r2SCAN run on Zr2Mn3Ge (P63/mmc) finished: mean atoms-in-molecules (AIM) charge on Zr = 1.17 e, mean atoms-in-molecules (AIM) charge on Mn = -0.35 e, mean atoms-in-molecules (AIM) charge on Ge = -1.29 e